Within r2SCAN meta-GGA, Zr4CN (I-4m2, No. 119) (on the lattice of Ti4CN) is found to have a (ρλ)_c of 15.14 10⁻¹⁶ Ω m².
Within DFT (PBEsol), SrPtZn (P4/nmm) is found to have a (ρλ)_c of 67.28 10⁻¹⁶ Ω m².
ScTiO (P4/nmm) was studied in r2SCAN meta-GGA, where its (ρλ)_c equals 12.74 10⁻¹⁶ Ω m².
Within r2SCAN meta-GGA, ScTiB4 (P6/mmm, No. 191) (1 + 1 superlattice) is found to have a (ρλ)_c of 12.33 10⁻¹⁶ Ω m².
Within r2SCAN meta-GGA, Ca3AuSn2 (P4/mmm, No. 123) is found to have a (ρλ)_c of 37.37 10⁻¹⁶ Ω m².
Within r2SCAN meta-GGA, MoGe (P4/nmm, No. 129) is found to have a (ρλ)_c of 31.28 10⁻¹⁶ Ω m².
Within r2SCAN meta-GGA, SrIrSn (P4/nmm, No. 129) is found to have a (ρλ)_c of 27.44 10⁻¹⁶ Ω m².
Ca2Sb (P4/nmm, No. 129) (on the lattice of Y2Sb) was studied in DFT (PBEsol), where its (ρλ)_c equals 22.73 10⁻¹⁶ Ω m².